Simulation summary

* O vacancy with added NH near the a-HfO2/a-In2O3 interface, within non-crystalline HfO2, 0.0 Å from interface no. 1: HISS (remark: one site in one model; a metastable level in HSE06; the same calculation in HSE06 missed its lab check) transition level above valence band of amorphous In2O3 (+1/0) 1.28 eV